DFT results

LaRh2AsP [P4/nmm] was studied in DFT (r2SCAN), where its volume per atom equals 17.8 Å^3/atom.

Within DFT (r2SCAN), CaCo6P4 [P-6m2] is found to have a volume per atom of 11.6 Å^3/atom.

K2NiI2Br2 [Fmmm] was studied in r²SCAN+U+rVV10, where its volume per atom equals 35.7 Å^3/atom.

SnON [C2/m] was studied in r²SCAN+rVV10, where its volume per atom equals 18.6 Å^3/atom.

Within DFT (r2SCAN), Sc2Mg5Al [Amm2] is found to have a volume per atom of 21.6 Å^3/atom.

Within DFT (r2SCAN), Zr2Mn3Al [C2/m] is found to have a volume per atom of 16.9 Å^3/atom.

Within DFT (r2SCAN), BaCu2S3 [Immm] is found to have a volume per atom of 20.2 Å^3/atom.

SrCoIrGe2 [I-4m2] was studied in DFT (r2SCAN), where its volume per atom equals 18.4 Å^3/atom.